GaAs (gallium(III) arsenide) (space group F-43m, cubic), shear displacement of 1/2[1-10] across the (111) slip plane, slip between the widely spaced atomic planes (shuffle) by DFT-r2SCAN (remark: not checked against measurements) → γ_usf, relaxed parallel as well as perpendicular to the slip plane 1251 mJ/m², fraction of the full slip at which the generalized stacking fault energy peaks, also relaxed laterally 0.5
ZnS (space group F-43m), slip by 1/2[1-10] on (111), in the shuffle set, under 2% tensile biaxial strain in the plane by PBEsol on r2SCAN geometries (remark: not checked against measurements) → γ_usf, relaxed parallel as well as perpendicular to the slip plane 848 mJ/m²
Zr (space group P63/mmc), slip by 1/3[2-1-10] on (0001) by DFT-r2SCAN (remark: not checked against measurements; the true top may lie between two points) → γ_usf, relaxed parallel as well as perpendicular to the slip plane 356 mJ/m², fraction of the full slip at which the generalized stacking fault energy peaks, also relaxed laterally 0.67
GaP (gallium(III) phosphide) (space group F-43m, cubic), shear displacement of 1/2[1-10] across the (111) slip plane, shuffle set, normal strain of −3% (negative = compressive), energies as enthalpies at that constant normal stress by LDA on r2SCAN geometries (remark: not checked against measurements) → γ_usf, relaxed parallel as well as perpendicular to the slip plane 1260 mJ/m²
TiN (titanium mononitride) (space group Fm-3m, cubic), shear displacement of 1/2[1-10] across the (110) slip plane, in-plane biaxial strain of +2% (positive = tensile) by RPBE on r2SCAN geometries (remark: not checked against measurements) → unstable stacking fault energy γ_usf with relaxation only normal to the slip plane 1066 mJ/m²
AlN (space group P63mc), slip by 1/3[-1-123] on (11-22), between atomic planes 1.01 Å apart by LDA on r2SCAN geometries (remark: not checked against measurements) → γ_usf, relaxed parallel as well as perpendicular to the slip plane 3784 mJ/m²
SiC (silicon carbide) (space group P6_3mc, hexagonal), shear displacement of 1/3[2-1-10] across the (0001) slip plane, 4H, shuffle-set plane, n-type with a carrier concentration of 10×10²⁰ cm⁻³ by PBEsol on r2SCAN geometries (remark: not checked against measurements) → γ_usf, relaxed parallel as well as perpendicular to the slip plane 3273 mJ/m²
Mo (molybdenum) (space group Im-3m, cubic), shear displacement of 1/2[1-11] across the (110) slip plane by LDA on r2SCAN geometries (remark: not checked against measurements) → unstable stacking fault energy γ_usf with relaxation only normal to the slip plane 1493 mJ/m²
MgO (space group Fm-3m), slip by 1/6[-1-12] on (111) by DFT-r2SCAN (remark: not checked against measurements) → unstable stacking fault energy γ_usf with relaxation only normal to the slip plane 1690 mJ/m², fraction of the full slip at which the generalized stacking fault energy peaks, relaxed only along the normal 0.94, theoretical shear strength from the maximum slope of the γ-surface slip path, with relaxation only perpendicular to the slip plane 17.16 GPa, generalized stacking fault energy (GSFE) at the end of the slip path, relaxed only normal to the fault plane 1689 mJ/m²
ZrN (zirconium mononitride) (space group Fm-3m, cubic), shear displacement of 1/2[110] across the (001) slip plane by RPBE on r2SCAN geometries (remark: not checked against measurements) → unstable stacking fault energy γ_usf with relaxation only normal to the slip plane 2226 mJ/m²
C (carbon) (space group Fd-3m, cubic), shear displacement of 1/2[1-10] across the (111) slip plane, shuffle set, normal strain of −3% (negative = compressive), energies as enthalpies at that constant normal stress by PBEsol on r2SCAN geometries (remark: not checked against measurements) → unstable stacking fault energy γ_usf with relaxation only normal to the slip plane 10802 mJ/m²
GaSb (gallium antimonide) (space group F-43m, cubic), shear displacement of 1/2[110] across the (001) slip plane, d = 1.53 Å between the atomic planes on either side of the cut by PBEsol on r2SCAN geometries (remark: not checked against measurements) → unstable stacking fault energy γ_usf with relaxation only normal to the slip plane 1323 mJ/m²
CdS (space group F-43m), slip by 1/2[1-10] on (110) by LDA on r2SCAN geometries (remark: not checked against measurements) → unstable stacking fault energy γ_usf with relaxation only normal to the slip plane 668 mJ/m²
Ti (titanium) (space group P6_3/mmc, hexagonal), shear displacement of 1/3[-12-10] across the (10-10) slip plane, biaxially compressed by 2% in the plane by RPBE on r2SCAN geometries (remark: not checked against measurements; the true top may lie between two points) → unstable stacking fault energy γ_usf with relaxation only normal to the slip plane 185 mJ/m²
ZnO (zinc(II) oxide) (space group P6_3mc, hexagonal), shear displacement of 1/3[-12-10] across the (10-10) slip plane, d = 1.87 Å between the atomic planes on either side of the cut by HSE06 on r2SCAN geometries (remark: not checked against measurements) → unstable stacking fault energy γ_usf with relaxation only normal to the slip plane 1212 mJ/m²
Hf (hafnium) (space group P6_3/mmc, hexagonal), shear displacement of 1/3[1-100] across the (0001) slip plane, 3% tensile strain normal to the plane, including the work done against the constant normal stress by RPBE on r2SCAN geometries (remark: not checked against measurements) → unstable stacking fault energy γ_usf with relaxation only normal to the slip plane 358 mJ/m², generalized stacking fault energy (GSFE) at the end of the slip path, relaxed only normal to the fault plane 235 mJ/m²
Ag (elemental silver) (space group Fm-3m, cubic), shear displacement of 1/6[11-2] across the (111) slip plane, twinning slip on the layer neighbouring an intrinsic stacking fault by LDA on r2SCAN geometries (remark: not checked against measurements) → unstable stacking fault energy γ_usf relative to the perfect crystal, relaxed only along the fault normal 146 mJ/m², generalised planar fault energy at full slip, measured from the fault-free crystal, with relaxation restricted to the normal direction 31.2 mJ/m²
AlSb (aluminum antimonide) (space group F-43m, cubic), shear displacement of 1/2[1-10] across the (111) slip plane, shuffle set, p = 10×10²⁰ cm⁻³ by HSE06 on r2SCAN geometries (remark: not checked against measurements) → γ_usf, relaxed parallel as well as perpendicular to the slip plane 870 mJ/m²
InAs (indium(III) arsenide) (space group F-43m, cubic), shear displacement of 1/2[1-10] across the (111) slip plane, shuffle set, p = 10×10²⁰ cm⁻³ by HSE06 on r2SCAN geometries (remark: not checked against measurements; the cell has little or no gap) → unstable stacking fault energy γ_usf with relaxation only normal to the slip plane 860 mJ/m²
Ga2O3 (gallia) (space group C2/m, monoclinic), [010](001) slip, interplanar spacing at the slip plane 0.72 Å, lattice parameters b < c < a by LDA on r2SCAN geometries (remark: not checked against measurements) → γ_usf, relaxed parallel as well as perpendicular to the slip plane 605 mJ/m²
CdTe (cadmium telluride) (space group F-43m, cubic), shear displacement of 1/2[1-10] across the (111) slip plane, slip between the widely spaced atomic planes (shuffle) by PBEsol on r2SCAN geometries (remark: not checked against measurements) → γ_usf, relaxed parallel as well as perpendicular to the slip plane 388 mJ/m²
MoP (molybdenum phosphide) (space group P-6m2, hexagonal), [0001](01-10) slip by PBEsol on r2SCAN geometries (remark: not checked against measurements) → unstable stacking fault energy γ_usf with relaxation only normal to the slip plane 2132 mJ/m²
ZnTe (zinc telluride) (space group F-43m, cubic), shear displacement of 1/2[1-10] across the (111) slip plane, shuffle plane, 3% tension along the slip-plane normal, work done against that constant stress included by HSE06 on r2SCAN geometries (remark: not checked against measurements) → unstable stacking fault energy γ_usf with relaxation only normal to the slip plane 716 mJ/m²
ScN (scandium mononitride) (space group Fm-3m, cubic), shear displacement of 1/6[-1-12] across the (111) slip plane by LDA on r2SCAN geometries (remark: not checked against measurements) → unstable stacking fault energy γ_usf with relaxation only normal to the slip plane 2177 mJ/m², generalized stacking fault energy (GSFE) at the end of the slip path, relaxed only normal to the fault plane 2174 mJ/m²